Simulation summary

1. Al₆CrHf (space group P4/mmm): DFT (r2SCAN) density 5.13 g/cm³, energy above competing phases 19 meV/atom, cohesive energy 4.23 eV/atom, states at Fermi level 0.32 per eV per atom
2. In32As32F (space group P-43m), no spin: DFT (r2SCAN) density 6.80 g/cm³, cohesive energy 2.77 eV/atom, states at Fermi level 0.642 per eV per atom
3. Li2Ba2HfS5 (space group C2/m): DFT (r2SCAN) density 4.46 g/cm³, energy above competing phases 15 meV/atom, cohesive energy 4.85 eV/atom
4. Al₅C₃N (space group P6₃mc): DFT (r2SCAN) density 3.03 g/cm³, energy above competing phases 55 meV/atom, cohesive energy 5.55 eV/atom [observed: density = 3.039 g/cm³ (X-ray density, X-ray diffraction)]
5. Sc5SbTe4 (space group R-3m): r2SCAN+rVV10 density 5.60 g/cm³, energy above competing phases -1 meV/atom, cohesive energy 4.70 eV/atom, states at Fermi level 0.60 per eV per atom
6. GePtTe (space group P2₁3): r2SCAN+rVV10 density 10.63 g/cm³, energy above competing phases 24 meV/atom, cohesive energy 4.69 eV/atom
7. AlMo₃Nb₃Sn (space group R3): DFT (r2SCAN) density 8.75 g/cm³, energy above competing phases 32 meV/atom, cohesive energy 5.59 eV/atom, states at Fermi level 0.50 per eV per atom
8. GdFeO3 (space group Pnma): DFT (r2SCAN) density 7.56 g/cm³, energy above competing phases -4 meV/atom, cohesive energy 6.20 eV/atom [observed: density = 7.531 g/cm³ (perovskite, from unit-cell volume)]
9. wurtzite cadmium(II) telluride (space group P6₃mc): r2SCAN+rVV10 density 5.75 g/cm³, energy above competing phases -289 meV/atom, cohesive energy 2.41 eV/atom [observed: density = 5.9 g/cm³ (wurtzite, 300 K); CdTe (zincblende, F-43m): cohesive energy = 2.08 eV per atom]
10. BaO₃Sc (space group Pm-3m): DFT (r2SCAN) density 5.24 g/cm³, energy above competing phases 98 meV/atom, cohesive energy 5.95 eV/atom, states at Fermi level 0.68 per eV per atom
11. C₂Ta₃ (space group R-3m): DFT (r2SCAN) density 14.81 g/cm³, energy above competing phases 3 meV/atom, cohesive energy 8.53 eV/atom, states at Fermi level 0.24 per eV per atom
12. BiCsGeS₄ (space group P2₁/c): r2SCAN+rVV10 density 4.55 g/cm³, energy above competing phases -20 meV/atom, cohesive energy 3.61 eV/atom [observed: BiCsGeS4 (monoclinic): density = 4.482 g/cm³ (153 K, calculated from X-ray cell)]